DFT results

[r2SCAN+SOC] Al3Pt4Zn(100) surface in I4/mmm, No. 139, film thickness 4.0 Å (remark: doubtful): N(E) within ~0.2 eV of E_F = 0.446 states/eV per atom
[vdW-DF] BaCaPt2Ga2 in P-3m1, (11-20) surface, 4.4 Å film (remark: doubtful): N(E) within ~0.2 eV of E_F = 0.217 states/eV per atom
[vdW-DF-cx] AsSc4Se4(110) surface in I4/m, No. 87, film thickness 6.0 Å: N(E) within ~0.2 eV of E_F = 0.644 states/eV per atom
[r2SCAN meta-GGA] Sr4Zn in I4/m, (101) surface, 3.7 Å film: N(E) within ~0.2 eV of E_F = 1.149 states/eV per atom